Calculated properties

SrTiO₂ in P4/mmm | r2SCAN+U | V/N: 15.4 Å³/atom
BeGeSb2 in I-42d | r2SCAN+rVV10 | V/N: 25.1 Å³/atom
Cr2VO5 in Cm | r2SCAN+U | V/N: 10.9 Å³/atom
Cd₂Sn₃S₄ in R-3m | r2SCAN | V/N: 25.7 Å³/atom
Sm₅Co₇BH₉ in P4/nmm | r2SCAN | V/N: 12.4 Å³/atom
In4As2S3 in P3m1 | r2SCAN+rVV10 | V/N: 26.0 Å³/atom
Os₂TaIn in Fm-3m | r2SCAN | V/N: 16.2 Å³/atom
Mg₃Ga₂O₄ in C2/m | r2SCAN | V/N: 11.3 Å³/atom